When MgZr2Rh5B2 (space group P4/mbm) is calculated with DFT (r2SCAN), the Zr quadrupolar coupling constant CQ (absolute value) is 13.9 MHz, the frequency of the uppermost Zr NQR line is 3.83 MHz, the electric field gradient Vzz at B is -0.31 ×10²¹ V/m², the asymmetry parameter of the electric field gradient at B is 0.81, the B quadrupolar coupling constant CQ (absolute value) is 0.301 MHz and the frequency of the uppermost B NQR line is 0.166 MHz.

We ran r2SCAN+rVV10 on monoclinic C9H18N4O5 (space group P2_1) and found that its mean Bader atomic volume of carbon is 7.7 Å^3, its mean Bader atomic volume of hydrogen is 4.2 Å^3, its mean Bader atomic volume of oxygen is 18.3 Å^3 and its mean Bader atomic volume of nitrogen is 14.2 Å^3.

We ran hybrid DFT (HSE06) on Ca4ErO(BO3)3 (space group Cm) (remark: 4f levels left out) and found that its theoretical Eg is 6.25 eV.

When monoclinic AlSbI6 (space group C2/m) is calculated with r2SCAN+rVV10 shifted to the HSE06 gap, the refractive index in the long-wavelength limit is 2.26, the high-frequency dielectric constant ε∞ is 5.12, the RI at 589 nm is 2.45, the long-wavelength birefringence is 0.106, the birefringence Δn at 589 nm is 0.173 and the photon energy at which the direct absorption coefficient reaches 1 μm⁻¹ is 2.74 eV.

When orthorhombic NbCrGe (space group Pnma) is calculated with DFT (r2SCAN), the Cr quadrupolar coupling constant CQ (absolute value) is 7.78 MHz, the frequency of the uppermost Cr NQR line is 4.02 MHz, the electric field gradient Vzz at Ge is -1.91 ×10²¹ V/m², the asymmetry parameter of the electric field gradient at Ge is 0.14, the Ge quadrupolar coupling constant CQ (absolute value) is 9.07 MHz and the frequency of the uppermost Ge NQR line is 1.51 MHz.

When monoclinic MnSc3O7 (space group P2_1) is calculated with r2SCAN+U, the closest Mn–O contact distance is 1.84 Å and the closest Sc–O contact distance is 2.05 Å.

When trigonal CsTlZrF6 (space group P312) is calculated with r2SCAN shifted to the HSE06 gap, the photon energy at which the direct absorption coefficient reaches 1 μm⁻¹ is 6.42 eV, the theoretical E_onset − Eg is 0.15 eV, the photon energy at which the direct absorption coefficient reaches 10 μm⁻¹ is 6.43 eV, the α_dir(589 nm) is 0.00 per μm and the ideal PCE at 0.5 μm absorber thickness (direct transitions only) is 0.0 %.

When monoclinic RuGe2 (space group C2/m) is calculated with DFT (r2SCAN), the average volume per atom is 15.6 Å^3/atom.

When rhombohedral Ti4Ni3Pd (space group R-3m) is calculated with DFT (r2SCAN), the titanium 3d density of states at the Fermi energy per eV per titanium atom is 1.30, the nickel 3d density of states at the Fermi energy per eV per nickel atom is 0.65 and the palladium 4d density of states at the Fermi energy per eV per palladium atom is 0.30.

When tetragonal K2PtI2Br4 (space group I4/mmm) is calculated with r2SCAN+rVV10 shifted to the HSE06 gap, the refractive index perpendicular to the c axis at 589 nm is 2.47 and the real part of the refractive index for E ∥ c at 589 nm is 3.06.

When monoclinic Ba6IrPd (space group C2/m) is calculated with r2SCAN+rVV10, the mean Bader atomic volume of barium is 49.4 Å^3, the mean Bader atomic volume of iridium is 44.8 Å^3 and the mean Bader atomic volume of palladium is 44.6 Å^3.

When monoclinic (NH4)3(HSO4)(SO4) (space group C2) is calculated with hybrid DFT (HSE06), the theoretical Eg is 6.98 eV.

When tetragonal ordered Zr0.8Ti0.2Fe (space group P4/mmm) is calculated with DFT (r2SCAN), the μ0M is 0.30 T and the spin polarization of the density of states at the Fermi level is -35 %.

When monoclinic Mg2Ir2Zn3 (space group C2/m) is calculated with DFT (r2SCAN), the ΔEf is -0.32 eV per atom.

When monoclinic Rb4HI3 (space group P2/c) is calculated with r2SCAN+rVV10, the average volume per atom is 44.2 Å^3/atom.

When monoclinic C8H14O10 (space group P2_1/c) is calculated with r2SCAN+rVV10 shifted to the HSE06 gap, the refractive index in the long-wavelength limit is 1.57, the high-frequency dielectric constant ε∞ is 2.48, the RI at 589 nm is 1.59, the long-wavelength birefringence is 0.103, the birefringence Δn at 589 nm is 0.109 and the constringence is 66.

When Pb6Se5 (space group C2/m) is calculated with r2SCAN+rVV10, the real part of the relative permittivity at 633 nm is 17 and the optical dielectric constant (imaginary part, 633 nm) is 15.

We ran DFT (r2SCAN) on La4HfN5 (space group I4) and found that its Fermi-level density of states is 0.21 per eV per atom.

We ran DFT (r2SCAN) on tetragonal CoNi12Rh3 (space group P4/mmm) and found that its electric field gradient Vzz at Co is 4.88 ×10²¹ V/m², its asymmetry parameter of the electric field gradient at Co is 0.00, its Co quadrupolar coupling constant CQ (absolute value) is 49.5 MHz and its frequency of the uppermost Co NQR line is 10.6 MHz.

When monoclinic Ag2SbPS4 (space group Cm) is calculated with DFT (r2SCAN), the mean Bader atomic volume of silver is 21.4 Å^3, the mean Bader atomic volume of antimony is 23.7 Å^3, the mean Bader atomic volume of phosphorus is 16.0 Å^3 and the mean Bader atomic volume of sulfur is 25.9 Å^3.

When tetragonal KAgNi2F6 (space group P4/mmm) is calculated with r2SCAN+U, the electron density-of-states effective mass is 0.65 m_0, the effective DOS Nc (T = 300 K) is 1.3e+19 cm^-3, the energy of the next same-spin conduction band above the lowest conduction band is 1.25 eV, the hole effective mass is 5.0 m_0, the hole density-of-states effective mass is 8.2 m_0 and the effective valence band density of states (300 K) is 5.9e+20 cm^-3.

We ran r2SCAN+rVV10 on triclinic AgTe2Se4 (space group P-1) and found that its second-order elastic constant C11 is 66.5 GPa, its second-order elastic constant C12 is 28.2 GPa, its second-order elastic constant C13 is 37.8 GPa, its second-order elastic constant C22 is 49.3 GPa, its second-order elastic constant C23 is 30.5 GPa and its second-order elastic constant C33 is 66.9 GPa.

We ran DFT (r2SCAN) on monoclinic Sc5Ge2 (space group C2/c) and found that its average net Bader charge per Sc atom is 1.06 e and its average net Bader charge per Ge atom is -2.65 e.

We ran r2SCAN+U+rVV10 on triclinic MgV6O5F19 (space group P1) and found that its ΔEf is -2.86 eV per atom.